Formula & Symmetry & Method & Lowest optical phonon at the zone centre (negative if imaginary) [cm⁻¹] \\
\hline
orthorhombic AlAsBiGa & I2_12_12_1, orthorhombic & PBEsol & 46.76 \\
rhombohedral CaFe4MgO8 & R3m, rhombohedral & rigid-ion Morse (force field) & 147.8 \\